Calculated properties

When ScAgSSe in Cm ((010) in-plane biaxial strain of -3%, no out-of-plane cell relaxation) is calculated with DFT (r2SCAN), the mean nearest-neighbour (NN) spacing is 2.588 Å, the shortest Ag–X distance (X in the first shell) is 2.603 Å and the longest Ag–neighbour distance in the first coordination sphere is 2.787 Å.